Relaxed structures from a DFT study of Hf at the coincidence interface of Mo(110) with Ta-terminated WC-type TaN(0001)

They can include metastable forms and reference structures, such as a clean host or a free molecule. Learned potentials proposed many of the starting structures, and made any amorphous part.

A slab (HfMo90N42Ta56), relaxed in r2SCAN with the first 43 atoms held:
189
Lattice="0 7.7175 0 -13.6428 0 0 0 0 35.09" pbc="T T F"
N -2.921 0.584 13.675
N -5.828 1.098 13.682
N -8.746 1.564 13.696
N -11.68 2.104 13.707
N -0.978 2.755 13.675
N -3.889 3.339 13.678
N -6.8 3.826 13.684
N -9.723 4.302 13.704
N -12.662 4.89 13.697
N -1.952 5.534 13.675
N -4.857 6.083 13.681
N -7.773 6.551 13.688
N -10.701 7.053 13.709
N 0 7.683 13.682
Ta -1.297 1.133 15.141
Ta -12.984 3.204 15.148
Ta -2.275 3.939 15.149
Ta -0.32 6.031 15.143
Ta -11.999 0.39 15.154
Ta -4.219 1.757 15.163
Ta -7.124 2.152 15.162
Ta -10.029 2.562 15.171
Ta -5.192 4.478 15.163
Ta -8.088 4.849 15.164
Ta -11.01 5.319 15.166
Ta -3.247 6.723 15.158
Ta -6.16 7.177 15.162
Ta -9.056 7.554 15.168
Mo -5.319 0.777 17.499
Mo -13.533 0.854 17.535
Mo -8.064 0.914 17.482
Mo -10.793 0.975 17.549
Mo -6.231 3.389 17.485
Mo -0.805 3.413 17.541
Mo -8.98 3.528 17.492
Mo -4.416 5.9 17.528
Mo -7.147 6.01 17.481
Mo -9.89 6.125 17.516
Mo -2.626 0.784 17.587
Mo -3.522 3.332 17.566
Mo -11.696 3.512 17.573
Mo -12.614 6.034 17.56
Mo -1.721 5.962 17.573
Hf -7.52 0.409 4.372
Ta -12.007 0.514 6.502
Ta -1.285 1.082 6.496
Ta -4.204 1.625 6.475
Ta -7.136 2.2 6.527
Ta -10.047 2.72 6.482
Ta -12.966 3.283 6.5
Ta -2.256 3.822 6.499
Ta -5.191 4.375 6.491
Ta -8.104 4.925 6.465
Ta -11.038 5.469 6.501
Ta -0.313 6.032 6.501
Ta -3.237 6.58 6.494
Ta -6.125 7.097 6.54
Ta -9.14 7.658 6.55
N -2.907 0.524 7.957
N -5.827 1.072 7.967
N -8.763 1.621 7.973
N -11.687 2.168 7.965
N -0.962 2.726 7.965
N -3.882 3.274 7.957
N -6.804 3.844 7.974
N -9.738 4.365 7.961
N -12.657 4.922 7.971
N -1.933 5.484 7.964
N -4.831 6.014 7.982
N -7.786 6.569 7.968
N -10.742 7.116 7.992
N -13.632 7.685 7.966
Ta -12.012 0.507 9.385
Ta -1.289 1.07 9.375
Ta -4.211 1.623 9.372
Ta -7.135 2.167 9.387
Ta -10.06 2.708 9.381
Ta -12.983 3.266 9.381
Ta -2.261 3.828 9.375
Ta -5.183 4.377 9.38
Ta -8.112 4.92 9.378
Ta -11.036 5.462 9.387
Ta -0.315 6.026 9.378
Ta -3.233 6.587 9.377
Ta -6.159 7.132 9.387
Ta -9.087 7.672 9.393
N -2.913 0.534 10.818
N -5.834 1.074 10.824
N -8.758 1.603 10.833
N -11.682 2.154 10.83
N -0.964 2.729 10.821
N -3.887 3.288 10.817
N -6.809 3.824 10.825
N -9.733 4.353 10.831
N -12.658 4.916 10.827
N -1.938 5.491 10.819
N -4.858 6.041 10.821
N -7.784 6.569 10.828
N -10.71 7.11 10.834
N -13.633 7.681 10.823
Ta -12.009 0.488 12.273
Ta -1.292 1.083 12.261
Ta -4.214 1.648 12.264
Ta -7.134 2.166 12.27
Ta -10.059 2.684 12.276
Ta -12.984 3.258 12.269
Ta -2.267 3.85 12.262
Ta -5.187 4.397 12.267
Ta -8.109 4.906 12.271
Ta -11.035 5.44 12.277
Ta -0.317 6.03 12.265
Ta -3.241 6.611 12.264
Ta -6.16 7.141 12.268
Ta -9.084 7.651 12.276
Mo -4.437 2.125 19.747
Mo -9.88 2.173 19.735
Mo -7.158 2.152 19.709
Mo -10.793 4.747 19.747
Mo -8.065 4.735 19.712
Mo -5.345 4.704 19.73
Mo -8.972 7.315 19.721
Mo -6.252 7.286 19.715
Mo -1.697 2.129 19.784
Mo -12.622 2.165 19.781
Mo -13.529 4.725 19.797
Mo -2.609 4.695 19.77
Mo -11.709 7.317 19.762
Mo -3.524 7.267 19.759
Mo -0.79 7.285 19.798
Mo -13.524 0.861 21.992
Mo -10.793 0.87 21.976
Mo -8.071 0.866 21.956
Mo -5.35 0.853 21.962
Mo -2.622 0.856 21.989
Mo -11.7 3.438 21.984
Mo -8.978 3.442 21.96
Mo -6.258 3.43 21.956
Mo -3.532 3.424 21.981
Mo -0.797 3.433 21.993
Mo -12.61 6.008 21.99
Mo -9.885 6.016 21.967
Mo -7.165 6.007 21.954
Mo -4.44 5.995 21.971
Mo -1.712 6.005 21.994
Mo -12.617 2.147 24.215
Mo -9.887 2.147 24.204
Mo -7.162 2.149 24.199
Mo -4.438 2.149 24.205
Mo -1.706 2.147 24.216
Mo -13.527 4.719 24.215
Mo -10.796 4.72 24.21
Mo -8.069 4.721 24.199
Mo -5.347 4.721 24.201
Mo -2.617 4.72 24.214
Mo -11.706 7.292 24.213
Mo -8.978 7.293 24.2
Mo -6.255 7.294 24.2
Mo -3.528 7.293 24.21
Mo -0.795 7.292 24.215
Mo -10.796 0.859 26.449
Mo -8.071 0.86 26.442
Mo -5.348 0.859 26.444
Mo -8.979 3.432 26.444
Mo -6.256 3.431 26.442
Mo -3.531 3.432 26.448
Mo -9.887 6.004 26.446
Mo -7.164 6.004 26.441
Mo -4.439 6.004 26.446
Mo -13.529 0.859 26.454
Mo -2.62 0.86 26.45
Mo -11.706 3.432 26.451
Mo -0.797 3.432 26.453
Mo -12.617 6.004 26.453
Mo -1.709 6.005 26.452
Mo -12.62 2.143 28.575
Mo -9.888 2.141 28.573
Mo -7.163 2.145 28.571
Mo -1.708 2.149 28.576
Mo -4.437 2.15 28.574
Mo -13.53 4.717 28.576
Mo -10.798 4.714 28.574
Mo -8.072 4.715 28.572
Mo -5.346 4.722 28.572
Mo -2.617 4.722 28.575
Mo -11.708 7.286 28.575
Mo -8.98 7.287 28.573
Mo -6.255 7.293 28.571
Mo -3.527 7.295 28.575
Mo -0.798 7.292 28.576

A slab (HfMo89N42Ta56), relaxed in r2SCAN with the first 43 atoms held:
188
Lattice="0 7.7175 0 -13.6428 0 0 0 0 35.09" pbc="T T F"
N -2.921 0.584 13.675
N -5.828 1.098 13.682
N -8.746 1.564 13.696
N -11.68 2.104 13.707
N -0.978 2.755 13.675
N -3.889 3.339 13.678
N -6.8 3.826 13.684
N -9.723 4.302 13.704
N -12.662 4.89 13.697
N -1.952 5.534 13.675
N -4.857 6.083 13.681
N -7.773 6.551 13.688
N -10.701 7.053 13.709
N 0 7.683 13.682
Ta -1.297 1.133 15.141
Ta -12.984 3.204 15.148
Ta -2.275 3.939 15.149
Ta -0.32 6.031 15.143
Ta -11.999 0.39 15.154
Ta -4.219 1.757 15.163
Ta -7.124 2.152 15.162
Ta -10.029 2.562 15.171
Ta -5.192 4.478 15.163
Ta -8.088 4.849 15.164
Ta -11.01 5.319 15.166
Ta -3.247 6.723 15.158
Ta -6.16 7.177 15.162
Ta -9.056 7.554 15.168
Mo -5.319 0.777 17.499
Mo -13.533 0.854 17.535
Mo -8.064 0.914 17.482
Mo -10.793 0.975 17.549
Mo -6.231 3.389 17.485
Mo -0.805 3.413 17.541
Mo -8.98 3.528 17.492
Mo -4.416 5.9 17.528
Mo -7.147 6.01 17.481
Mo -9.89 6.125 17.516
Mo -2.626 0.784 17.587
Mo -3.522 3.332 17.566
Mo -11.696 3.512 17.573
Mo -12.614 6.034 17.56
Mo -1.721 5.962 17.573
Ta -12.003 0.514 6.506
Ta -1.284 1.071 6.501
Ta -4.21 1.624 6.5
Ta -7.134 2.171 6.505
Ta -10.056 2.718 6.508
Ta -12.978 3.272 6.505
Ta -2.259 3.829 6.5
Ta -5.185 4.379 6.502
Ta -8.108 4.925 6.506
Ta -11.029 5.474 6.507
Ta -0.309 6.031 6.503
Ta -3.235 6.586 6.5
Ta -6.159 7.134 6.503
Ta -9.082 7.68 6.507
N -2.911 0.524 7.968
N -5.835 1.071 7.971
N -8.758 1.614 7.976
N -11.68 2.165 7.975
N -0.961 2.725 7.97
N -3.886 3.28 7.968
N -6.809 3.824 7.972
N -9.732 4.369 7.977
N -12.655 4.924 7.974
N -1.936 5.484 7.968
N -4.86 6.035 7.969
N -7.784 6.577 7.974
N -10.706 7.125 7.976
N -13.629 7.683 7.971
Ta -12.007 0.506 9.383
Ta -1.288 1.07 9.376
Ta -4.213 1.625 9.376
Ta -7.136 2.166 9.381
Ta -10.059 2.708 9.386
Ta -12.982 3.266 9.381
Ta -2.263 3.829 9.376
Ta -5.187 4.379 9.378
Ta -8.11 4.918 9.383
Ta -11.033 5.465 9.385
Ta -0.314 6.027 9.378
Ta -3.238 6.587 9.376
Ta -6.162 7.132 9.379
Ta -9.085 7.671 9.385
N -2.913 0.534 10.819
N -5.835 1.074 10.823
N -8.758 1.602 10.832
N -11.682 2.153 10.831
N -0.964 2.729 10.821
N -3.887 3.29 10.819
N -6.809 3.822 10.825
N -9.733 4.354 10.833
N -12.657 4.916 10.827
N -1.939 5.491 10.819
N -4.861 6.042 10.821
N -7.783 6.57 10.829
N -10.707 7.111 10.833
N -13.632 7.681 10.823
Ta -12.009 0.488 12.272
Ta -1.292 1.083 12.262
Ta -4.215 1.648 12.265
Ta -7.134 2.166 12.27
Ta -10.059 2.683 12.277
Ta -12.984 3.258 12.269
Ta -2.267 3.85 12.262
Ta -5.188 4.397 12.267
Ta -8.109 4.907 12.272
Ta -11.034 5.441 12.276
Ta -0.317 6.03 12.265
Ta -3.241 6.611 12.264
Ta -6.16 7.142 12.268
Ta -9.084 7.651 12.275
Mo -4.436 2.126 19.747
Mo -9.878 2.174 19.735
Mo -7.158 2.154 19.709
Mo -10.792 4.747 19.749
Mo -8.062 4.737 19.709
Mo -5.344 4.705 19.729
Mo -8.97 7.316 19.72
Mo -6.249 7.287 19.713
Mo -1.699 2.129 19.782
Mo -12.623 2.166 19.779
Mo -13.531 4.725 19.794
Mo -2.61 4.697 19.769
Mo -11.708 7.319 19.762
Mo -3.524 7.268 19.759
Mo -0.789 7.285 19.798
Mo -13.529 0.865 21.988
Mo -10.792 0.872 21.97
Mo -8.064 0.865 21.951
Mo -5.348 0.856 21.963
Mo -2.621 0.858 21.99
Mo -11.704 3.443 21.98
Mo -8.977 3.443 21.965
Mo -6.254 3.432 21.959
Mo -3.532 3.427 21.982
Mo -0.799 3.438 21.991
Mo -12.609 6.011 21.993
Mo -9.88 6.016 21.964
Mo -7.161 6.007 21.952
Mo -4.437 5.997 21.972
Mo -1.713 6.008 21.995
Mo -4.436 2.149 24.211
Mo -12.627 2.154 24.208
Mo -9.87 2.172 24.172
Mo -7.157 2.158 24.201
Mo -1.711 2.152 24.213
Mo -13.536 4.717 24.213
Mo -10.795 4.722 24.208
Mo -8.058 4.729 24.197
Mo -5.344 4.727 24.207
Mo -2.618 4.718 24.219
Mo -11.719 7.272 24.18
Mo -8.965 7.291 24.194
Mo -6.248 7.293 24.197
Mo -3.528 7.297 24.216
Mo -0.798 7.286 24.218
Hf -10.795 0.862 26.442
Mo -8.024 0.866 26.448
Mo -6.252 3.446 26.449
Mo -7.153 6.013 26.448
Mo -13.573 0.859 26.461
Mo -5.354 0.864 26.453
Mo -2.611 0.86 26.459
Mo -3.53 3.43 26.454
Mo -0.806 3.429 26.46
Mo -11.725 3.47 26.459
Mo -8.975 3.454 26.46
Mo -12.619 5.988 26.47
Mo -9.865 5.971 26.454
Mo -4.437 6.013 26.452
Mo -1.71 5.996 26.459
Mo -12.629 2.147 28.586
Mo -4.435 2.148 28.578
Mo -9.855 2.198 28.637
Mo -7.164 2.165 28.587
Mo -1.713 2.152 28.6
Mo -13.547 4.707 28.606
Mo -10.796 4.717 28.605
Mo -8.052 4.732 28.602
Mo -5.348 4.737 28.579
Mo -2.612 4.714 28.583
Mo -11.738 7.236 28.639
Mo -8.966 7.288 28.584
Mo -6.248 7.297 28.596
Mo -3.527 7.305 28.578
Mo -0.793 7.279 28.592

A slab (HfMo90N42Ta56, net moment 0.6 μB), relaxed in r2SCAN with the first 43 atoms held:
189
Lattice="0 7.7175 0 -13.6428 0 0 0 0 35.09" pbc="T T F"
N -2.921 0.584 13.675
N -5.828 1.098 13.682
N -8.746 1.564 13.696
N -11.68 2.104 13.707
N -0.978 2.755 13.675
N -3.889 3.339 13.678
N -6.8 3.826 13.684
N -9.723 4.302 13.704
N -12.662 4.89 13.697
N -1.952 5.534 13.675
N -4.857 6.083 13.681
N -7.773 6.551 13.688
N -10.701 7.053 13.709
N 0 7.683 13.682
Ta -1.297 1.133 15.141
Ta -12.984 3.204 15.148
Ta -2.275 3.939 15.149
Ta -0.32 6.031 15.143
Ta -11.999 0.39 15.154
Ta -4.219 1.757 15.163
Ta -7.124 2.152 15.162
Ta -10.029 2.562 15.171
Ta -5.192 4.478 15.163
Ta -8.088 4.849 15.164
Ta -11.01 5.319 15.166
Ta -3.247 6.723 15.158
Ta -6.16 7.177 15.162
Ta -9.056 7.554 15.168
Mo -5.319 0.777 17.499
Mo -13.533 0.854 17.535
Mo -8.064 0.914 17.482
Mo -10.793 0.975 17.549
Mo -6.231 3.389 17.485
Mo -0.805 3.413 17.541
Mo -8.98 3.528 17.492
Mo -4.416 5.9 17.528
Mo -7.147 6.01 17.481
Mo -9.89 6.125 17.516
Mo -2.626 0.784 17.587
Mo -3.522 3.332 17.566
Mo -11.696 3.512 17.573
Mo -12.614 6.034 17.56
Mo -1.721 5.962 17.573
Hf -7.495 0.476 4.369
Ta -12.009 0.514 6.502
Ta -1.286 1.077 6.498
Ta -4.2 1.623 6.476
Ta -7.132 2.204 6.522
Ta -10.055 2.723 6.484
Ta -12.969 3.277 6.501
Ta -2.256 3.822 6.499
Ta -5.185 4.376 6.497
Ta -8.107 4.923 6.475
Ta -11.04 5.468 6.503
Ta -0.315 6.032 6.501
Ta -3.233 6.579 6.495
Ta -6.131 7.104 6.527
Ta -9.132 7.664 6.533
N -2.907 0.523 7.959
N -5.83 1.072 7.963
N -8.761 1.618 7.969
N -11.686 2.166 7.967
N -0.962 2.724 7.967
N -3.882 3.277 7.96
N -6.802 3.849 7.978
N -9.737 4.367 7.963
N -12.657 4.922 7.972
N -1.934 5.484 7.965
N -4.833 6.016 7.981
N -7.786 6.574 7.965
N -10.739 7.116 7.989
N -13.632 7.683 7.968
Ta -12.011 0.507 9.384
Ta -1.289 1.069 9.376
Ta -4.213 1.624 9.372
Ta -7.135 2.169 9.386
Ta -10.058 2.708 9.38
Ta -12.982 3.265 9.381
Ta -2.262 3.827 9.376
Ta -5.183 4.378 9.381
Ta -8.111 4.922 9.378
Ta -11.036 5.462 9.386
Ta -0.315 6.026 9.379
Ta -3.234 6.586 9.377
Ta -6.159 7.133 9.385
Ta -9.086 7.672 9.39
N -2.913 0.534 10.818
N -5.834 1.075 10.823
N -8.758 1.603 10.831
N -11.682 2.154 10.83
N -0.964 2.728 10.821
N -3.886 3.288 10.818
N -6.809 3.824 10.826
N -9.733 4.354 10.831
N -12.658 4.916 10.828
N -1.938 5.491 10.82
N -4.859 6.042 10.822
N -7.783 6.57 10.827
N -10.709 7.11 10.834
N -13.633 7.681 10.823
Ta -12.009 0.488 12.272
Ta -1.293 1.083 12.261
Ta -4.214 1.648 12.264
Ta -7.134 2.166 12.27
Ta -10.059 2.684 12.276
Ta -12.984 3.258 12.269
Ta -2.267 3.849 12.262
Ta -5.187 4.397 12.267
Ta -8.109 4.907 12.271
Ta -11.034 5.44 12.276
Ta -0.317 6.03 12.265
Ta -3.241 6.611 12.264
Ta -6.16 7.142 12.268
Ta -9.084 7.651 12.275
Mo -4.435 2.128 19.746
Mo -9.878 2.176 19.734
Mo -7.157 2.155 19.708
Mo -10.791 4.749 19.747
Mo -8.064 4.738 19.711
Mo -5.344 4.707 19.73
Mo -8.97 7.317 19.721
Mo -6.25 7.288 19.715
Mo -1.695 2.132 19.784
Mo -12.62 2.167 19.781
Mo -13.528 4.728 19.797
Mo -2.607 4.698 19.769
Mo -11.707 7.32 19.761
Mo -3.523 7.269 19.759
Mo -0.789 7.288 19.798
Mo -13.521 0.867 21.991
Mo -10.789 0.875 21.974
Mo -8.068 0.871 21.955
Mo -5.346 0.858 21.962
Mo -2.619 0.861 21.989
Mo -11.696 3.444 21.983
Mo -8.975 3.447 21.959
Mo -6.255 3.435 21.956
Mo -3.528 3.429 21.981
Mo -0.794 3.439 21.993
Mo -12.607 6.013 21.989
Mo -9.882 6.022 21.966
Mo -7.162 6.012 21.953
Mo -4.437 6 21.971
Mo -1.708 6.01 21.993
Mo -12.612 2.154 24.213
Mo -9.882 2.154 24.203
Mo -7.157 2.156 24.198
Mo -4.433 2.156 24.204
Mo -1.701 2.154 24.215
Mo -13.522 4.726 24.214
Mo -10.792 4.727 24.209
Mo -8.065 4.728 24.198
Mo -5.343 4.729 24.201
Mo -2.612 4.727 24.213
Mo -11.702 7.3 24.212
Mo -8.973 7.3 24.199
Mo -6.251 7.301 24.199
Mo -3.524 7.3 24.209
Mo -0.79 7.299 24.215
Mo -10.79 0.868 26.447
Mo -8.066 0.869 26.441
Mo -5.342 0.868 26.443
Mo -2.615 0.869 26.449
Mo -11.7 3.44 26.45
Mo -8.973 3.441 26.442
Mo -6.25 3.44 26.441
Mo -3.525 3.441 26.447
Mo -9.882 6.013 26.445
Mo -7.158 6.013 26.44
Mo -4.434 6.013 26.445
Mo -13.523 0.868 26.453
Mo -0.792 3.441 26.452
Mo -12.611 6.013 26.452
Mo -1.703 6.013 26.451
Mo -12.613 2.153 28.574
Mo -9.882 2.151 28.572
Mo -7.157 2.155 28.57
Mo -4.431 2.16 28.573
Mo -1.701 2.158 28.575
Mo -13.524 4.727 28.575
Mo -10.792 4.723 28.573
Mo -8.066 4.725 28.571
Mo -5.34 4.732 28.571
Mo -2.611 4.732 28.574
Mo -11.702 7.296 28.573
Mo -8.973 7.296 28.572
Mo -6.249 7.302 28.57
Mo -3.521 7.305 28.574
Mo -0.791 7.302 28.575
